Calculated properties

r2SCAN predicts that an O atom (bonded to 3 In and 1 Ga; 2.98 Å from the defect) at an O vacancy (charge 0; the missing O was bonded to 2 In and 2 Ga; nearest metals Ga at 1.5 Å, Ga at 1.7 Å, In at 2.5 Å, In at 2.7 Å and In at 3.6 Å) in amorphous indium-gallium oxide (3:1 In:Ga) (remark: such values missed their lab check; a learned potential made the glass) has a NQCC C_Q for ¹⁷O of 2.00 MHz and an EFG asymmetry parameter η of 0.80.

r2SCAN gives an O atom (bonded to 1 In and 3 Zn at 1.96 to 2.13 Å) in amorphous indium-zinc oxide (1:1 In:Zn) (melt-quench model no. 6, without defects) (remark: such values missed their lab check; a learned potential made the glass; the sign means little, as η is near 1) a NQCC C_Q for ¹⁷O of -2.11 MHz and an EFG asymmetry parameter η of 0.92.

rev-vdW-DF2 predicts that an adatom of In on free-standing monolayer 1T-ZrS2 (remark: depends on the cell's size; not checked against measurements) has a binding energy of the free neutral atom to the sheet (positive if bound) of 2.56 eV.

r2SCAN+rVV10 gives a free-standing HfO₂ slab (parent phase: antipolar orthorhombic Pbca, orientation: (201), cation layers: 8) (indexed with a = 10.0 Å, b = 5.2 Å, c = 5.0 Å, coverage of 6 H₂O per 74 Å² on each surface) (remark: not checked against measurements) a surface stress σ_s parallel to the 5.21 Å side of the cell (+ tensile, − compressive) of -0.58 N/m, a diagonal component of the surface stress tensor perpendicular to the 5.21 Å lattice vector (tension taken as positive) of 0.58 N/m and a magnitude of the surface stress f_xy (x along the 5.21 Å cell edge) of 0.00 N/m.

r2SCAN gives an In atom (bonded to 5 O; to 6 O without the defect; 2.46 Å from the defect) at an O vacancy (charge +2; the missing O was bonded to 2 In and 1 Zn; nearest metals Zn at 2.1 Å, In at 2.5 Å, In at 2.5 Å, Zn at 2.6 Å and In at 3.4 Å) in amorphous indium-zinc oxide (5:1 In:Zn) (remark: not checked against measurements; a learned potential made the glass; without the cell's charged background, about 0.2 eV higher per unit of positive charge; with the core hole its sign may differ) an In 1s XPS binding energy shift (initial-state approximation) referenced to the mean of all In sites in the defect-free film of 0.15 eV and an initial-state In 1s core-level binding energy shift relative to the same atom in the defect-free structure of 0.09 eV.

PBE0-D3(BJ) on r2SCAN+rVV10 geometries predicts that the reaction Si-O + H2 → Si-H + H-O of one molecule with one Si-O bond in densified amorphous SiO2 (lowest found in a search over such bonds) (remark: barely checked against measurements; the glass is a bond-switching model; probably about 0.2 eV too low, to judge by coupled cluster on molecules) has an E_TS (vs. free gas + empty glass) of 1.65 eV.

r2SCAN+rVV10 gives the etch step *NiBr + *Br → NiBr2(g) (the Ni is an adatom, and takes Br from the terrace) on Ni(111) with a terrace Br density of 1.2 per nm² (in-plane supercell area: 0.83 nm2) a ΔZPE of the barrier of -0.01 eV.

RPBE ΔSCF on r2SCAN+rVV10 geometries predicts that a C atom (bonded to 3 H and C; one of 3 alike) of intact adsorbed AsH2(tBu) on bare Cu(111) slab (at a coverage of 1.14/nm²) (remark: its lab check passed, but had no case like this; the hole is probably overscreened in this small cell) has a C 1s core-level binding energy relative to E_F (calibrated against one experimental peak) of 284.92 eV.